Calculated properties

r2SCAN+rVV10 predicts that the reaction Ti-O + HF → Ti-F + H-O of one molecule with one Ti-O bond in amorphous TiO2 (at one 1.95 Å bond picked as typical, with the attacked Ti bonded to 6 O, and the leaving O to 3 Ti at angles of 107° and 135° to the bond, before the molecule comes) (remark: a learned potential made the glass) has a Bader charge on the attacked Ti atom of 2.33 e and a Bader charge on the leaving O atom of -1.19 e.